DFT results

formula  space group  system  theory  remark  result
(110)-oriented Rh5Ni surface  P4/mmm  film thickness 5.7 Å  HSE06  doubtful  density of states within about 0.2 eV of the Fermi level 1.004 states/eV per atom
In4SbTe3  I4/mmm  (100) surface, 12.3 Å film  r2SCAN  -  density of states within about 0.2 eV of the Fermi level 0.339 states/eV per atom
V2MoAu  P4/nmm  (100) surface, 9.2 Å film  r2SCAN  -  density of states within about 0.2 eV of the Fermi level 0.894 states/eV per atom
(101)-oriented RhPt2Zn3 surface  P4/mmm  film thickness 11.4 Å  PBEsol  -  density of states within about 0.2 eV of the Fermi level 0.373 states/eV per atom
Ni3Ge2  R-3m  -  SG4  -  density of states within about 0.2 eV of the Fermi level 0.585 states/eV per atom
(10-10)-oriented Zr3Ni4Si2 surface  P-62m  film thickness 21.8 Å  HSE06  -  density of states within about 0.2 eV of the Fermi level 0.609 states/eV per atom
Ni4Au3  I4/mmm  (100) surface, 4.1 Å film  PBEsol  -  density of states within about 0.2 eV of the Fermi level 1.185 states/eV per atom; spin polarisation near the Fermi level -69.01 %; largest spin moment on one atom 0.804 μB
(100)-oriented NbWB surface  Cmcm  film thickness 8.1 Å  HSE06  -  density of states within about 0.2 eV of the Fermi level 0.525 states/eV per atom